DFT results

r2SCAN+D4 gives rhombohedral PtTe (space group #166) a density of 11.63 g/cm³, an energy above competing phases of -6 meV/atom and a states at Fermi level of 0.44 per eV per atom. derived from AMSET without the carriers' screening of phonons (r2SCAN's bands fitted to HSE06's, with spin-orbit coupling), and from the phonons' Boltzmann equation (r2SCAN+U+rVV10) gives monoclinic Cd$_{2}$Ni$_{3}$O$_{8}$ (space group #12) (temperature: 300) a peak figure of merit with holes at 600 K for the lattice scaled from 300 K of 0.060. r2SCAN meta-GGA gives B2 HfPt (space group #221) a width of the clear window above the lowest plasmon of 0.00 eV, a width of the hyperbolic range of photon energy of 0.00 eV, a chroma C* of 33, a lightness L* of 85, a redness a* of -10 and a yellowness b* of 31. r2SCAN+D4 predicts that trigonal Li$_{4}$Cu$_{2}$Te$_{3}$ (space group #164) has a density of 4.81 g/cm³ and an energy above competing phases of 74 meV/atom. r2SCAN meta-GGA gives orthorhombic Pd$_{2}$B$_{2}$O$_{5}$ (space group #51) a density of 3.95 g/cm³, an energy above competing phases of 218 meV/atom and a cohesive energy of 5.33 eV/atom. r2SCAN meta-GGA gives hexagonal In$_{2}$Ga$_{3}$O$_{7}$ (space group #194) a volume of 12 Å³/atom. strained cells' stresses (r2SCAN+rVV10) gives monoclinic LiCuAsP$_{3}$ (space group #4) (temperature: 600, bands: hse06, carriers: holes, doping: 19) a longitudinal modulus, as AMSET was given it of 119 GPa. r2SCAN+rVV10 gives orthorhombic Rb$_{2}$Te$_{2}$ (space group #55) a volume of 39 Å³/atom. r2SCAN meta-GGA predicts that hexagonal Rh$_{3}$Sn$_{2}$Bi (space group #189) has a density of 10.31 g/cm³, an energy above competing phases of 90 meV/atom, a cohesive energy of 4.49 eV/atom and a states at Fermi level of 0.54 per eV per atom. r2SCAN meta-GGA gives hexagonal Y$_{3}$O$_{2}$NS (space group #186) a net magnetic moment of 0.0 μB/atom. HSE06+D3 predicts that orthorhombic SbBrCl$_{2}$ (space group #62) has a highest vibration at Γ, without the longitudinal shift, in HSE06 of 351 cm⁻¹, a share of the strongest infrared line in the strength of all, in HSE06 of 38 %, a strength of the strongest infrared line in HSE06 of 247 km/mol per formula unit, a strength per volume of all the infrared lines in HSE06 of 5.50 km/mol per Å³ and a frequency of the strongest infrared line in HSE06 of 288 cm⁻¹. r2SCAN+U predicts that Li2MnF6 (space group R3) (remark: the magnetic order is undecided) has a largest atomic moment of 2.49 μB, a magnetisation of 0.37 T and a lead of parallel spins over the best other order of 0.0 meV per magnetic atom.